First-principles data

crystal, space group, functional, remark, result
BaLaTi2C5, P4/mmm, SevenNet-l3i5 (machine-learned potential), -, modulus of rigidity (Hill average) 42.70 GPa; Young's modulus (Voigt–Reuss–Hill average) 116.9 GPa; elastic stiffness constant C11 281.5 GPa; elastic stiffness constant C12 127.1 GPa; elastic stiffness constant C13 109.8 GPa; elastic stiffness constant C33 153.6 GPa
β-quartz GeO2, -, LDA, doubtful, reciprocal of the direction-averaged inverse hole effective mass 3.171 m_e
Ti4AuC2As, P-6m2, PBEsol, -, N(E) within ~0.2 eV of EF 0.694 states/eV per atom
PbCaFeN2, C2/m, HSE06, -, magnetization M 0.6 Bohr magnetons per atom